- pristine RuAl(110), N atom (bonded to 2 H and C, and to Ru of the surface) of intact adsorbed tBuNH2, adsorption density 1.00 nm⁻²: r2SCAN on r2SCAN+rVV10 geometries Bader charge on N in the ground state -1.13 e, Bader charge of N with the core hole (hole charge included) -1.24 e, number of electrons gained by the adsorbate on core-hole formation from Bader analysis, which overestimates the charge transfer 0.43
- yttrium and cerium co-doped monoclinic HfO<sub>2</sub> (P21/c) on 6.25% and 3.12% of cation sites respectively, with 1.56% of O sites vacant for charge compensation, stress-free, Hf<sub>29</sub>Y<sub>2</sub>CeO<sub>63</sub> SQS supercell, one configuration: DFT (LDA) (remark: not checked against measurements) energy relative to the polar orthorhombic Pca2_1 phase -27.2 meV per formula unit
- CH<sub>3</sub>CH(CH)NC(CH<sub>3</sub>)NCH(CH<sub>2</sub>)CH<sub>3</sub>* + O* → CH<sub>3</sub>CH(CH)NC(CH<sub>3</sub>)NCH(CH)CH<sub>3</sub>* + OH* step on the (0001) surface of Co: optB88-vdW//rev-vdW-DF2 (remark: the same calculation in rev-vdW-DF2 missed its lab check; the barrier may be far too high, as the path may not begin at the reactant's lowest pose) activation energy relative to the separately adsorbed reactants 1.36 eV
- aq. reaction forming Zr(OH)<sub>3</sub>(ONH<sub>2</sub>) plus Zr(OH)<sub>4</sub> from NH<sub>2</sub>OH plus Zr(OH)<sub>3</sub>(OZr(OH)<sub>3</sub>), pure water as a continuum only, non-dissociated solutes at 1 mol/L: DLPNO-CCSD(T)/CBS//B3LYP-D4 plus ωB97M-V/SMD solvation (remark: checked against only a few measurements) G(products) − G(reactants) at 25 °C -8.0 kJ/mol
- dissociative electron attachment to gas-phase CH<sub>2</sub>FCl yielding H⁻ and CHFCl: PBE0-D3(BJ)//ωB97X-D3(BJ) (remark: not checked against measurements) 0 K thermochemical limit for the reaction 3.42 eV
- clean 2×1-reconstructed Si(001) surface, band of the C-Si stretch of SiH bonded to C and two Cl (mixed with the skeletal bend at C bonded to four Si; one mode per cell) at the reacting site after the step SiH2Cl2(g) → SiHCl2* + H* (at the two atoms of one dimer (bare Si and bare C)), A<sub>cell</sub> = 2.4 nm²: rev-vdW-DF2 (remark: not checked against measurements; the product may have lower forms) integrated IR absorption intensity per cell, polarised along the surface normal 13 km/mol
- Br in place of one Mo atom 0.6 Å below the Si-terminated Mo3Si(110) surface, Br relaxes off the site: r2SCAN+rVV10 on rescaled rev-vdW-DF2 geometries (remark: the same calculation in rev-vdW-DF2 missed its lab check on pure metals; metastable, as the impurity lies lower away from the site) Br_Mo defect formation energy with chemical potentials fixed by gas-phase HBr minus ½ H<sub>2</sub> for Br and the elemental solid for Mo 1.24 eV, segregation energy relative to the equivalent site 4.1 Å below the surface (negative if this site is favored) -3.86 eV
- monoclinic Ga<sub>2</sub>O<sub>3</sub>, Ga vacancy, Ga_tet site, q = -3, direction-averaged, no scattering from free electrons or holes: PBEsol (partly with r2SCAN force constants) + T-matrix and Boltzmann transport (remark: the same calculation in r2SCAN missed its lab check on dopants that give free carriers; the defect's scattering is probably a little low; the change in the bonds probably reaches beyond the atoms calculated; a lower structure may have been missed; this charge state may not be the stable one) defect concentration giving Δκ<sub>L</sub>/κ<sub>L</sub>,0 = −10% at 300 K 2.5e+19 cm⁻³, defect concentration giving Δκ<sub>L</sub>/κ<sub>L</sub>,0 = −50% at 300 K 3.7e+20 cm⁻³
- amorphous InGaZnO4 of low density (5.53 g/cm³), Ga atom (bonded to 4 O at 1.83 to 1.87 Å), defect-free, quenched sample 8: LAK on r2SCAN geometries (remark: such values missed their lab check; a learned potential made the glass) ⁷¹Ga NMR quadrupolar coupling parameter C_Q -14.5 MHz
- amorphous InGaO_x (In/Ga = 1/5), In atom (bonded to 6 O at 2.07 to 2.39 Å), pristine structure from quench run 2: DFT-r2SCAN (remark: such values missed their lab check, which had only other elements; a learned potential made the glass) ¹¹⁵In NQCC (C_Q) 244 MHz, EFG asymmetry parameter η 0.86
- As on Ga's site near the interface of Al2O3 on As-terminated In0.5Ga0.5As(001), 2.2 Å into the In0.5Ga0.5As from interface 2, the lower As-terminated (001) face of In0.5Ga0.5As against Al2O3, at a site bonded to 4 As: DFT-r2SCAN (remark: one site in one model; the same calculation in HSE06 missed its lab check) trap energy E<sub>T</sub> − E<sub>V</sub> for the +1/0 transition, with respect to the In<sub>0.5</sub>Ga<sub>0.5</sub>As valence band 0.10 eV
- IrOI⁻ formation by electron attachment to gas-phase IrOI<sub>2</sub> with loss of a neutral iodine atom: CCSD(T)//ωB97X-D3(BJ) (remark: not checked against measurements; some of this molecule's thresholds have a large triples correction; includes a large, rough spin-orbit shift; a ground state's spin is unsure; spin-contaminated) 0 K thermochemical limit for the reaction -0.53 eV
- Al [No. 225], freestanding 0.69 nm thick membrane with (111) surface orientation, made, 3 atomic planes, ordered array of 7.3 F adatoms per nm² on the upper surface: DFT-r2SCAN (remark: partly reconstructed from the ideal cut) optimized spacing between layers 1 and 2, counted from the top surface 2.395 Å, optimized spacing between layers 2 and 3, counted from the top surface 2.427 Å
- the reaction CH2CHC(O)CHCHCCH* → CHCHC(O)CHCHCCH* + H* on Mo(110): rev-vdW-DF2 C-H bond length in the transition state (breaking bond) 1.50 Å, rigid-slab imaginary frequency at the first-order saddle point, given as a positive number 1048 cm⁻¹, net Bader charge on the adsorbate in the activated complex -2.66 e, ZPE(TS) − ZPE(reactant state) -0.12 eV
- gaseous AsHBr2, name: dibromoarsine: r2SCAN-D4//ωB97X-D3(BJ) (remark: not checked against measurements) adiabatic ionization energy 9.50 eV, vertical first electron affinity 0.50 eV, EA_adiab 2.03 eV, anion vertical electron detachment energy (VEDE) 3.68 eV
- wet-etch reaction in which aqueous F⁻ breaks the Si-H bond of a Si(GeH<sub>3</sub>)(SiH<sub>3</sub>)(OH)-H cluster modeling SiGe, microsolvated by 3 extra waters, 1 mol/L etchant, associative route: PBE0-D3(BJ)/SMD//B3LYP-D4 (remark: this method missed its lab check) Gibbs energy change ΔG for forming the prereaction complex from the separated reactants at 25 °C 17.9 kJ/mol, Gibbs free energy of the first transition state (Si-F bond formation) relative to the separated reactants at 25 °C 46.9 kJ/mol, ΔG of the first intermediate (adduct) vs. separated reactants at 25 °C 29.1 kJ/mol, relative free energy of the bond-cleaved second intermediate bearing a new group on its center (25 °C, sum of isolated reactants set to zero) 83.1 kJ/mol, free energy at 25 °C of the third activated complex (2 hydrogen transfers) with the separated reactants taken as zero 78.5 kJ/mol, ΔG<sub>PC</sub> relative to isolated reactants (T = 25 °C) -33.9 kJ/mol
- Ir(CO)<sub>2</sub>(ads) on Ir(211): rev-vdW-DF2 (remark: this method missed its lab check) reaction energy to form it from solid iridium and gaseous CH<sub>4</sub>, H<sub>2</sub>O and H<sub>2</sub> 1.49 eV
- amorphous SiO<sub>2</sub> with 4.1 × 10¹⁴ F atoms/cm², etch step (*O)2SiF2 + HF(g) → (*O)SiF3 + *OH (HF breaking the Si-O back bond), Si site with initial bond lengths Si-F 1.56, 1.58 Å and Si-O 1.60, 1.61 Å, breaking the 1.61 Å bond, 1.45 nm² cell: HSE06-D3(BJ)//r2SCAN+rVV10 (remark: r2SCAN+rVV10 missed its lab check on barriers; one patch of a glass that a learned potential made; one site of one small amorphous model; the surface is metastable, as it has a lower form) ΔE‡ relative to the adsorbed reactants 1.05 eV, E(TS) − E(separated reactants) 0.84 eV, reverse barrier height 1.15 eV, overall energy barrier (largest rise from any state to a later one) 1.05 eV
- C [No. 227], shear plane (111), shear direction [11-2], constant isotropic confining pressure 4 GPa, all other stresses relaxed, stress and strain zeroed after pressurization: DFT-r2SCAN minimum C–C distance at maximum stress among atoms that are neighbors in the unstrained crystal 1.49 Å, max. C-C interatomic distance at max. stress (zero-strain neighbor list) 1.68 Å
- the gas-phase dissociative electron attachment e⁻ + HfCp2Cl → HfCp2 + Cl⁻: PBE0-D3(BJ)//ωB97X-D3(BJ) (remark: not checked against measurements; a ground state's spin is unsure) 0 K thermochemical limit for the reaction 1.85 eV
- SiF2N(CH3)2 adsorbed on Mo/Si-terminated tetragonal MoSi2(110): optB88-vdW//rev-vdW-DF2 (remark: the same calculation in rev-vdW-DF2 missed its lab check) formation energy with gas-phase CH<sub>4</sub>, NH<sub>3</sub>, SiH<sub>4</sub>, HF and H<sub>2</sub> molecules as reference -2.93 eV
- K + La system (two neutral atoms in free space), lowest unrestricted SCF solution located: scalar-relativistic LDA (remark: unlike r2SCAN's) excess of α over β electrons at an interatomic distance of 0.35 Å 4, excess of α over β electrons at an interatomic distance of 0.4 Å 2, excess of α over β electrons at an interatomic distance of 1.4 Å 2, excess of α over β electrons at an interatomic distance of 1.5 Å 2
- gas-phase reaction Mo(CO)5 + Si(NH2)4 → MoH(NHSi(NH2)3)(CO)5, second reactant: a molecular model of an amino group; surface modeled: silicon nitride: r2SCAN-D4//ωB97X-D3(BJ) (remark: not checked against measurements) 298 K activation enthalpy for the singlet channel measured from the separated-reactant asymptote 88.5 kJ/mol
- hexagonal GaN, oxygen incorporated on the nitrogen sublattice (O<sub>N</sub>): DD-RSH-CAM nearest-neighbour distance d<sub>NN</sub> of O (neighbour: Ga), charge +1 2.02 Å, off-center distance of the O dopant, charge state +1 0.01 Å
- TeZn [No. 216], tantalum interstitial (Ta<sub>i</sub>), μ<sub>i</sub> = μ<sub>i</sub>(pure element) for every species: r2SCAN+rVV10 with HSE06 band edges (remark: a lower state may be missing; not checked against measurements) defect formation energy E^f for a mid-gap Fermi level 4.07 eV, favoured charge state with the Fermi energy at the middle of the band gap 2 e
- cadmium-doped ZrO<sub>2</sub> in the polar Pca2_1 phase, Cd on 6.25% of cation sites with compensating V_O on 3.12% of O sites, fully relaxed, one Zr<sub>30</sub>Cd<sub>2</sub>O<sub>62</sub> special quasirandom structure (SQS), single-domain, x_1 along the long axis and x_3 along P, with P referenced to fluorite: r2SCAN+rVV10 (remark: not checked against measurements) elastic constant C<sub>44</sub> 76 GPa, elastic constant C<sub>55</sub> 75 GPa, elastic constant C<sub>66</sub> 104 GPa
- polar o-ZrO<sub>2</sub> co-doped on the cation sublattice with Ga (6.25%) and Nb (6.25%), stress-free, Zr<sub>28</sub>Ga<sub>2</sub>Nb<sub>2</sub>O<sub>64</sub> SQS supercell, one configuration: DFT-HSE06 (remark: not checked against measurements) lattice constant a 5.282 Å, unit-cell parameter b 5.027 Å, cell parameter c 5.063 Å
- NH adsorbed on the (10-12) facet of NbSi<sub>2</sub> with Si as the terminating layer: rev-vdW-DF2 (remark: the surface itself rearranges) shortest N–Si bond length between adsorbate and surface 1.79 Å, shortest N–Nb bond length between adsorbate and surface 2.17 Å, adsorbate N–H bond length 1.02 Å
- gas-phase reaction Si(SiCl3)(NMe2)3 → Si(NMe2)3 + SiCl3: a collision-limit estimate on ωB97M(2)//PBE0-D3(BJ) (remark: not checked against measurements) common logarithm of an upper bound on the high-pressure-limit rate constant in s⁻¹ at 200 °C -19.1, common logarithm of an upper bound on the high-pressure-limit rate constant in s⁻¹ at 300 °C -12.2, common logarithm of an upper bound on the high-pressure-limit rate constant in s⁻¹ at 400 °C -7.4
- IrSi [No. 62], randomly located oxygen interstitial defects (O_i), concentration of 6.0 per 100 host sites: DFT-PBEsol typical d<sub>NN</sub>(O–O) 4.03 Å, typical interatomic distance from oxygen to the closest iridium atom 2.11 Å, typical interatomic distance from oxygen to the closest silicon atom 1.68 Å, typical d<sub>NN</sub>(Ir–Ir) 2.82 Å, typical interatomic distance from iridium to the closest silicon atom 2.37 Å, typical d<sub>NN</sub>(Si–Si) 2.69 Å
- cristobalite-like GeSe<sub>2</sub> [No. 122], chromium incorporated on the germanium sublattice (Cr<sub>Ge</sub>): DD-RSH-CAM nearest-neighbour distance d<sub>NN</sub> of Cr (neighbour: Se), charge +1 2.43 Å, off-center distance of the Cr dopant, charge state +1 0.01 Å, nearest-neighbour distance d<sub>NN</sub> of Cr (neighbour: Se), charge 0 2.36 Å, off-center distance of the Cr dopant, charge state 0 0.01 Å, nearest-neighbour distance d<sub>NN</sub> of Cr (neighbour: Se), charge -1 2.41 Å, off-center distance of the Cr dopant, charge state -1 0.23 Å
- CdF<sub>2</sub>(111), reaction Cd* + F* + Hhfac(g) → Cd(hfac)* + HF(g) at a top Cd atom (originally bonded to 7 F), A = 1.50 nm² per surface cell: HSE06-D3(BJ)//r2SCAN+rVV10 (remark: not checked against measurements) reaction energy for uptake of the ligand -0.06 eV